When tetragonal Sn2AgRh5 (P4/mmm) is calculated with DFT (r2SCAN), the magnetic moment is 0.0 μB/atom.